First-principles data

monoclinic FeCu2Na3O6 (C2/m) | Boltzmann equation in the hybrid HSE06 (remark: without scattering by spins) | anisotropy factor κ_lat(max)/κ_lat(min) at room temperature from the BTE with the HSE06 hybrid functional 2.17 | phonon thermal conductivity κ_ph in the direction where it is lowest, from the Boltzmann equation with HSE06 at room temperature 7.06 W/m-K | orientationally averaged κ_ph at room temperature from the BTE with HSE06 force constants 11.91 W/m-K | directionally averaged HSE06 κ_L at room temperature with 50 nm grains 7.4 W/m-K
rhombohedral Sc5Se4S (R-3m) | r2SCAN | shear modulus 47 GPa | E 121 GPa